Simulation summary

compound & symmetry & method & result \\
\hline
YNiAl$_4$ & Cmcm & DFT-PBEsol & density 4.19 g/cm3; decomposition energy (negative if stable) -12 meV/atom; DOS at E$_F$ 0.35 per eV per atom \\
Bi8Te3 & R-3m & r2SCAN+D4 & bandwidth of hyperbolic dispersion 0.00 eV; C* 5; lightness index L* 87; CIE a* -2; color coordinate b* -5; solar absorption efficiency of a flat surface 35 % \\